DFT results

clean a-HfO2 surface, tricarbonyl(trimethylenemethane)ruthenium adsorbed on a full inhibitor layer of aniline (bound by aniline → C6H6N* + H*; 1.7 per nm²), 1.19 nm² of surface per supercell | r²SCAN+rVV10 (remark: one patch of a glass that a learned potential made) | closest approach of the molecule's O to any surface Hf atom 3.33 Å | Ru height of the precursor above the pristine layer's top heavy atom 0.0 Å | q_Bader of the adsorbed molecule -0.02 e